{"compound": "Co/Si-terminated CoSi2(110) with one Co atom 1.9 Å below the surface replaced by Ta", "system": "relaxed Ta position: off-site", "method": "rev-vdW-DF2", "remark": "metastable, as the impurity lies lower away from the site", "height of Ta above the clean surface's top atoms [Å]": -0.89, "displacement of Ta from the lattice site [Å]": 1.04, "distance from Ta to the nearest Si [Å]": 2.61, "Bader charge of Ta [e]": 0.85, "largest displacement of a host atom [Å]": 1.11}